{"compound": "amorphous indium gallium oxide with an atomic In:Ga ratio of 1:2", "system": "Ga atom (with a share of the trapped electrons; neighbours O at 1.87, 1.92 and 1.95 Å; nearest metal Ga at 2.49 Å; 3.81 Å from the defect) at interstitial H (charge -1; as a hydroxyl; nearest metals Ga at 2.4 Å, In at 2.6 Å, Ga at 2.7 Å, Ga at 2.8 Å and Ga at 3.1 Å)", "method": "r2SCAN ΔSCF", "remark": "not checked against measurements; a learned potential made the glass; metals trap two of the electrons, and in HSE06 such forms are almost never as stable as charge +1; includes a lasting rearrangement of the glass; without the cell's charged background, about 0.2 eV higher per unit of positive charge", "Ga 2p core-level binding energy shift relative to the Ga average in the defect-free film [eV]": -0.46}
{"compound": "amorphous gallium zinc oxide with an atomic Ga:Zn ratio of 2:1", "system": "metal with a share of the trapped electrons at interstitial H (charge -1; with two electrons trapped on metals)", "method": "r2SCAN ΔSCF", "remark": "not checked against measurements; a learned potential made the glass; without the cell's charged background, about 0.2 eV higher per unit of positive charge; some sites aren't minima in HSE06; most sites include a lasting rearrangement of the glass", "Ga 2p core-level shift (CLS) averaged over 39 Ga sites and referenced to the mean Ga binding energy in the defect-free film [eV]": -0.51, "lower end of the range of Ga 2p binding-energy shifts ΔE_b at 39 Ga sites (zero at the Ga mean of the film without defects) [eV]": -1.05, "XPS binding-energy shift of Ga 2p from the gallium average in the defect-free film (highest value among 39 sites where the probed atom is Ga) [eV]": 0.01, "mean Ga 2p binding energy of the 34 sites bound to 3 O minus that of all Ga atoms in the defect-free film [eV]": -0.52, "mean Ga 2p binding energy of the 3 sites bound to 4 O minus that of all Ga atoms in the defect-free film [eV]": -0.42}